At the HSE06 ΔSCF on r2SCAN geometries level, the Al–vacancy complex (Al_Zn–V_Zn) in InGaZnO4 in P2/m, monoclinic (Ga and Zn ordered in rows, charge -1, atom: O with 1 Al at 1.82 Å and 2 Ga at 1.93 to 1.94 Å, 1.8 Å from the defect) (remark: such values missed their lab check) shows an O 1s BE shift referenced to the same crystallographic site in the pristine host of -0.35 eV and an O 1s binding energy minus its site-averaged value in the defect-free lattice of -0.08 eV.